{"compound": "SiH3* on Si-terminated RhSi(011) (MnP prototype, b < a < c) at a preadsorbed Si coverage of 15.2 nm⁻²", "system": "lateral cell area: 1.58 nm²", "method": "optB88-vdW//rev-vdW-DF2", "remark": "the same calculation in rev-vdW-DF2 missed its lab check on clean surfaces", "formation energy relative to SiH4(g) and H2(g) [eV]": -0.73}
{"compound": "CCCHCHCO adsorbed on Rh(100)", "method": "r2SCAN+rVV10//rev-vdW-DF2", "remark": "the same calculation in rev-vdW-DF2 missed its lab check", "formation energy w.r.t. CH4(g) + H2O(g) + H2(g) [eV]": 5.39}